Calculated properties

formula & space group & functional & reflectance at 450 nm [%] & reflectance at 550 nm [%] & reflectance at 633 nm [%] & reflectance at 650 nm [%] \\
\hline
cubic U$_{3}$Si & Pm$\bar{3}$m & DFT (r2SCAN) & 59 & 64 & 69 & 69 \\
SrMg22Ga6 & Fm-3m & DFT (r2SCAN) & 75 & 74 & 72 & 72 \\
tetragonal BaIn$_{2}$Ga$_{2}$ & I4/mmm & DFT (r2SCAN) & 66 & 60 & 58 & 58 \\
tetragonal MgGa & P4/mmm & DFT (r2SCAN) & 76 & 69 & 76 & 74 \\
orthorhombic BaPF & Cmcm & DFT (r2SCAN) & 13 & 36 & 38 & 38 \\
Sr2Rh3Zn & R-3m & DFT (r2SCAN) & 52 & 57 & 59 & 60 \\
monoclinic Sc$_{4}$Ni$_{3}$Cu$_{2}$ & C2/m & DFT (r2SCAN) & 47 & 49 & 51 & 51 \\
tetragonal YCuGa$_{2}$Al & I$\bar{4}$m2 & DFT (r2SCAN) & 53 & 51 & 56 & 58 \\